Simulation summary

Within BEEF-vdW, the Ag-Hf-Pd compound AgHfPd (P4/nmm, no. 129) is found to have a formation enthalpy of -0.39 eV/atom.